First-principles data

Q: What does DFT-r2SCAN give for ordered MgSe₀.₅S₀.₅ (space group I4̄2d) (remark: signs depend on the cell's orientation)?
A: The Pockels tensor component r41 is -0.09 pm/V and the Pockels tensor component r63 is -0.09 pm/V.

Q: What does DFT-r2SCAN give for Al₂O₇SiSr₂ (space group P2₁) (remark: signs depend on the cell's orientation)?
A: The Pockels tensor component r63 is -0.08 pm/V.

Q: What does DFT-r2SCAN give for chalcopyrite beryllium silicon nitride (space group I4̄2d) (remark: signs depend on the cell's orientation)?
A: The Pockels tensor component r41 is 0.16 pm/V and the Pockels tensor component r63 is 0.15 pm/V.

Q: What does DFT-r2SCAN give for GaSi3C3N (space group Pm) (remark: signs depend on the cell's orientation)?
A: The Pockels tensor component r62 is 0.32 pm/V, the Pockels tensor component r53 is 0.28 pm/V, the Pockels tensor component r21 is 0.19 pm/V, the Pockels tensor component r11 is 0.18 pm/V, the Pockels tensor component r33 is -0.14 pm/V and the Pockels tensor component r31 is 0.11 pm/V.

Task: estimate the DFT-r2SCAN result for AlSbO₄ (aluminum antimonate) (space group I4₁md) (remark: signs depend on the cell's orientation).
Answer: Pockels tensor component r33 0.10 pm/V